{"compound": "diamond (C)", "system": "O_C-V_C complex, charge +1, spin 1/2, about Cs symmetry, nucleus: C with 3 C at 1.49 to 1.51 Å, with the most spin, mean of 2 alike", "method": "HSE06", "remark": "may be spin-contaminated", "smallest-magnitude principal component of the carbon-13 HFC tensor [MHz]": 141, "¹³C hyperfine principal value A_2 (intermediate in magnitude) [MHz]": 141, "principal ¹³C hyperfine coupling constant of largest magnitude [MHz]": 328, "core-polarization contribution to the ¹³C isotropic hyperfine coupling constant [MHz]": -71.3}
{"compound": "4H-SiC", "system": "vanadium atom occupying a Si lattice site neighboring the C vacancy, 4H polytype, charge +2, spin 1/2, on the hexagonal site of C and the quasi-cubic site of Si, about Cs symmetry, nucleus: C with 3 Si at 1.89 to 1.90 Å and 1 V at 2.06 Å, 2.06 Å from the atom with the most spin", "method": "HSE06", "smallest-magnitude principal component of the carbon-13 HFC tensor [MHz]": -21.1, "¹³C hyperfine principal value A_2 (intermediate in magnitude) [MHz]": -25.8, "principal ¹³C hyperfine coupling constant of largest magnitude [MHz]": -26.0, "core-polarization contribution to the ¹³C isotropic hyperfine coupling constant [MHz]": 3.26}